binary-encounter-Bethe (BEB) theory on Hartree-Fock orbitals with an ωB97M-V threshold predicts that gaseous PH2Br (name: bromophosphine) (remark: this method missed its lab check) has a peak total electron-impact ionisation cross-section of 8.36 Å². binary-encounter-Bethe (BEB) theory on G0W0 levels//ωB97X-D3(BJ) gives gaseous Si(CF3)Cl2 (name: dichloro(trifluoromethyl)silicon) (remark: this method missed its lab check) a peak total electron-impact ionisation cross-section of 13.9 Å². binary-encounter-Bethe (BEB) theory on Hartree-Fock orbitals with an ωB97M-V threshold predicts that gaseous PPhCl2 (name: dichloro(phenyl)phosphine) (remark: this method missed its lab check) has a peak total electron-impact ionisation cross-section of 21.3 Å². binary-encounter-Bethe (BEB) theory on G0W0 levels//ωB97X-D3(BJ) gives gaseous InCl(NH2) (name: amidochloroindium) (remark: this method missed its lab check) a peak total electron-impact ionisation cross-section of 10.9 Å². binary-encounter-Bethe (BEB) theory on G0W0 levels//ωB97X-D3(BJ) gives gaseous Al(acac)3 (name: tris(acetylacetonato)aluminium) (remark: this method missed its lab check) a peak total electron-impact ionisation cross-section of 51.5 Å². binary-encounter-Bethe (BEB) theory on Hartree-Fock orbitals with an ωB97M-V threshold gives gaseous InCl2(OPh) (name: dichloro(phenoxo)indium) (remark: this method missed its lab check) a peak total electron-impact ionisation cross-section of 22.6 Å². binary-encounter-Bethe (BEB) theory on G0W0 levels//ωB97X-D3(BJ) gives gaseous Zn(allyl) (name: (allyl)zinc) (remark: this method missed its lab check) a peak total electron-impact ionisation cross-section of 11.8 Å². binary-encounter-Bethe (BEB) theory on G0W0 levels//ωB97X-D3(BJ) gives gaseous ZrCl(NMe2) (name: chloro(dimethylamido)zirconium) (remark: not checked against measurements; a ground state's spin is unsure) a peak total electron-impact ionisation cross-section of 18.2 Å² and a peak position of the electron-impact ionization cross section of 66 eV. binary-encounter-Bethe (BEB) theory on Hartree-Fock orbitals with an ωB97M-V threshold predicts that gaseous B(iPr)3 (name: triisopropylborane) (remark: this method missed its lab check) has a peak total electron-impact ionisation cross-section of 26.4 Å². binary-encounter-Bethe (BEB) theory on G0W0 levels//ωB97X-D3(BJ) predicts that gaseous SnH3(NMe2) (name: (dimethylamido)trihydridotin) (remark: this method missed its lab check) has a peak total electron-impact ionisation cross-section of 14.0 Å². binary-encounter-Bethe (BEB) theory on G0W0 levels//ωB97X-D3(BJ) gives gaseous Mo(NtBu) (name: (tert-butylimido)molybdenum) (remark: not checked against measurements; a ground state's spin is unsure) a peak total electron-impact ionisation cross-section of 21.1 Å² and a peak position of the electron-impact ionization cross section of 66 eV. binary-encounter-Bethe (BEB) theory on G0W0 levels//ωB97X-D3(BJ) predicts that gaseous In(NMe3) (name: (trimethylamine)indium) (remark: this method missed its lab check) has a peak total electron-impact ionisation cross-section of 17.4 Å². binary-encounter-Bethe (BEB) theory on G0W0 levels//ωB97X-D3(BJ) predicts that gaseous TiCl2(OH)2 (name: dichlorodihydroxotitanium) (remark: not checked against measurements) has a peak total electron-impact ionisation cross-section of 14.3 Å² and a peak position of the electron-impact ionization cross section of 78 eV. binary-encounter-Bethe (BEB) theory on G0W0 levels//ωB97X-D3(BJ) gives gaseous AsOCl (name: chlorooxoarsenic) (remark: this method missed its lab check) a peak total electron-impact ionisation cross-section of 8.37 Å². binary-encounter-Bethe (BEB) theory on G0W0 levels//ωB97X-D3(BJ) gives gaseous SiH3(OAc) (name: (acetato)silane) (remark: this method missed its lab check) a peak total electron-impact ionisation cross-section of 11.7 Å². binary-encounter-Bethe (BEB) theory on Hartree-Fock orbitals with an ωB97M-V threshold gives gaseous B2Br4 (name: diboron tetrabromide) (remark: this method missed its lab check) a peak total electron-impact ionisation cross-section of 18.3 Å².